short-circuited capacitor of (001)-oriented monoclinic Hf0.5Zr0.5O2 (space group P21/c) with (0001)-oriented ruthenium electrodes, 8 cation planes thick, ordered alloy, clamped to the polar phase's lattice, twofold axis a along the polar phase's long axis, hcp Ru strained to fit the film, abrupt single-domain model; r2SCAN+rVV10 (remark: not checked against measurements; the electrode is strained by up to 5.9%); energy relative to the same capacitor with a polar film -15 meV per formula unit; part of the energy relative to the polar capacitor that comes from the two interfaces and the field 0.19 J/m²
a shorted capacitor of monoclinic (P21/c) Hf0.5Zr0.5O2 (001) between Mo(110) electrodes, 8 cation planes thick, ordered alloy, clamped to the polar phase's lattice, twofold axis a along the polar phase's long axis, bcc Mo strained to fit the film, abrupt single-domain model; PBEsol on r2SCAN+rVV10 geometries (remark: not checked against measurements); energy relative to the same capacitor with a polar film -22 meV per formula unit; part of the energy relative to the polar capacitor that comes from the two interfaces and the field 0.26 J/m²
shorted capacitor of monoclinic (P21/c) HfO2 (001) between Ti-ended TiN(111) electrodes, 8 cation planes thick, clamped to the polar phase's lattice, twofold axis a along the polar phase's long axis, rock-salt TiN strained to fit the film, abrupt single-domain model; PBEsol on r2SCAN+rVV10 geometries (remark: not checked against measurements); energy relative to the same capacitor with a polar film -15 meV per formula unit; part of the energy relative to the polar capacitor that comes from the two interfaces and the field 0.37 J/m²
metal–insulator–metal stack (P42/nmc Hf0.5Zr0.5O2 (100) film, CoSi2 (001) electrodes with Si termination, short-circuited), 8 cation planes thick, ordered alloy, clamped to the polar phase's lattice, pseudocubic indices, fourfold axis in the plane along the polar phase's long axis, fluorite-type CoSi2 strained to fit the film, abrupt single-domain model; r2SCAN+rVV10 (remark: not checked against measurements; the electrode is strained by up to 5.1%; the film didn't stay uniform, so its phase and any polarization are only the starting ones); energy relative to the same capacitor with a polar film 39 meV per formula unit
metal–insulator–metal stack (P42/nmc ZrO2 (100) film, CoSi2 (001) electrodes with Si termination, short-circuited), 8 cation planes thick, clamped to the polar phase's lattice, pseudocubic indices, fourfold axis in the plane along the polar phase's long axis, fluorite-type CoSi2 strained to fit the film, abrupt single-domain model; PBEsol on r2SCAN+rVV10 geometries (remark: not checked against measurements; the film's middle turned polar); energy relative to the same capacitor with a polar film 3 meV per formula unit
metal–insulator–metal stack (P42/nmc Hf0.5Zr0.5O2 (100) film, TiN (111) electrodes with Ti termination, short-circuited), 8 cation planes thick, ordered alloy, clamped to the polar phase's lattice, pseudocubic indices, fourfold axis in the plane along the polar phase's long axis, rock-salt TiN strained to fit the film, abrupt single-domain model; LDA on r2SCAN+rVV10 geometries (remark: not checked against measurements; the reference film became distorted at an interface); energy relative to the same capacitor with a polar film 33 meV per formula unit; part of the energy relative to the polar capacitor that comes from the two interfaces and the field -0.24 J/m²
short-circuited capacitor of (001)-oriented monoclinic ZrO2 (space group P21/c) with (110)-oriented tungsten electrodes, 8 cation planes thick, clamped to the polar phase's lattice, twofold axis a along the polar phase's long axis, bcc W strained to fit the film, abrupt single-domain model; PBEsol on r2SCAN+rVV10 geometries (remark: not checked against measurements); energy relative to the same capacitor with a polar film -19 meV per formula unit; part of the energy relative to the polar capacitor that comes from the two interfaces and the field 0.25 J/m²
shorted capacitor of monoclinic (P21/c) HfO2 (001) between Si-ended CoSi2(001) electrodes, 8 cation planes thick, clamped to the polar phase's lattice, twofold axis a along the polar phase's long axis, fluorite-type CoSi2 strained to fit the film, abrupt single-domain model; r2SCAN+rVV10 (remark: not checked against measurements; the electrode is strained by up to 5.6%); energy relative to the same capacitor with a polar film -15 meV per formula unit; part of the energy relative to the polar capacitor that comes from the two interfaces and the field 0.24 J/m²